Simulation summary

| Formula | Space group | Method | Bulk modulus K [GPa] |
|---|---|---|---|
| ZrAg2Cl6 | R-3 | LDA | 29 |
| Al7Y2Mg | P-4m2 | PET-OMat-S (machine-learned potential) | 63 |
| BeCd2STe2 | P63mc | PBEsol | 51 |
| Ba2Cu2STeSe | Cm | PET-OMAD-S (machine-learned potential) | 46 |
| Al2CO (aluminum monoxycarbide) | P-4m2 | MACE-MPA-0 (machine-learned potential) | 174 |
| Co4Y3La | Imm2 | MACE-MPA-0 (machine-learned potential) | 81 |
| Pb2RuCaO6 | R-3 | PBEsol | 104 |
| SnAgBa | P63/mmc | MACE-MPA-0 (machine-learned potential) | 24 |
| InIrZrMg | F-43m | PET-MAD-S 1.6 (machine-learned potential) | 128 |
| Sn3PdSr2 | Cm | PBEsol | 53 |
| TiWSi3C5 | P3m1 | SevenNet-l3i5 (machine-learned potential) | 196 |
| SnTi2PbSrO8 | Cm | PBEsol | 112 |
| Cu2AuSiS4 | I-42m | PBEsol | 93 |
| Ga3Mg | Pm-3m | PBEsol | 59 |
| AuV4C2P | P-6m2 | PET-OMat-S (machine-learned potential) | 188 |
| ordered CrSn0.5Ge1.5 | Amm2 | HSE06 | 148 |
| Li4IClBr2 | I-4 | SevenNet-l3i5 (machine-learned potential) | 20 |
| ordered Ta0.5Nb0.5P | Pmm2 | HSE12s | 221 |
| Ru2BaBGe2 | P4/mmm | PBEsol | 98 |
| GaAgGeSeS3 | P1 | PBEsol | 38 |
| KAgSnF6 | P312 | PBEsol | 23 |
| MgNiCuZn | F-43m | PBEsol | 116 |
| Ga3AlO4F4 | P-6m2 | r²SCAN | 172 |
| ordered Ba0.5Sr0.5Mg | P4/mmm | r²SCAN | 18 |